{"compound": "SnI₂", "system": "ultrathin sheet", "method": "DFT (PBEsol)", "computed E_g [eV]": 1.9}
{"compound": "CaMg₂Sb₂", "space_group": "P3̄m1", "system": "under uniaxial strain of -0.5% in the [112̄0] direction", "method": "GW (G0W0 from LDA)", "computed E_g [eV]": 1.4}
{"compound": "MoSeTe", "space_group": "R3m", "system": "sheared by +6.75% between the [11̄00] and [112̄0] axes", "method": "GW (G0W0 from PBE)", "computed E_g [eV]": 0.8}
{"compound": "HgClI", "space_group": "P4̄m2", "method": "DFT (LDA)", "computed E_g [eV]": 0.6}